Computed values

| Crystal | Space group | Functional | Result | expt. |
|---|---|---|---|---|
| C14H14N2O5 | P-1 | HSE06 | calculated band gap 3.38 eV | - |
| SmAgS2 | P43212 | r2SCAN | mean Bader basin volume (Ag) 21.9 Å³; mean Bader basin volume (Sm) 17.8 Å³; mean Bader basin volume (S) 28.2 Å³ | - |
| Mg2Co3MnS8 | R-3m | r2SCAN | field gradient Vzz (Mg) -0.16 ×10²¹ V/m²; field gradient's asymmetry (Mg) 0.00; quadrupole coupling size (Mg) 0.776 MHz; highest NQR line (Mg) 0.233 MHz; field gradient Vzz (Co) 2.00 ×10²¹ V/m²; field gradient's asymmetry (Co) 0.52 | - |
| BaYCoMnO5 | P4mm | r²SCAN+U | spin polarisation of current 9 % | - |
| YTi3 | P63/mmc | r2SCAN | field gradient Vzz (Y) 6.87 ×10²¹ V/m²; field gradient's asymmetry (Y) 0.19; field gradient Vzz (Ti) -1.32 ×10²¹ V/m²; field gradient's asymmetry (Ti) 0.76; quadrupole coupling size (Ti) 7.86 MHz; highest NQR line (Ti) 1.58 MHz | - |
| tetraarsenic tetrasulfide | C2/c | r²SCAN+rVV10 | energy above hull 0.0 meV/atom; cohesive energy 3.23 eV/atom; density 3.54 g/cm³ | As4S4 (realgar, P21/c): density 3.56 g/cm³ (specific gravity) |
| Ni5Al3 | Pbam | r2SCAN | interband ε2 (3 eV) 7.5; interband ε2 (5 eV) 11 | - |
| Ba2Au3ZnSn4 | P-4m2 | r2SCAN | density 8.94 g/cm³ | - |
| RbCoPaS3 | Cmcm | r2SCAN | states at the Fermi level per eV per atom of its element (Co 3d) 0.53; states at the Fermi level per eV per atom of its element (Pa 6d) 0.17; states at the Fermi level per eV per atom of its element (Pa 5f) 0.38; states at the Fermi level per eV per atom of its element (S 3p) 0.044 | - |
| La10S19 | P42/n | r2SCAN | elastic constant (C11) 132 GPa; elastic constant (C12) 45.5 GPa; elastic constant (C13) 46.4 GPa; elastic constant (C33) 139 GPa; elastic constant (C44) 35.1 GPa; elastic constant (C66) 42.5 GPa | - |
| VCr5Ge2 | P-4m2 | r2SCAN | states at the Fermi level 0.67 per eV per atom | - |
| Gd2Co12P7 | P-6 | r2SCAN | plasma frequency 1.41 eV; rms Fermi velocity 1.63 ×10⁵ m/s; resistivity times mean free path 46.8 ×10⁻¹⁶ Ω m²; lowest plasma frequency 1.36 eV; highest plasma frequency 1.49 eV; resistivity times mean free path along best axis 39.7 ×10⁻¹⁶ Ω m² | - |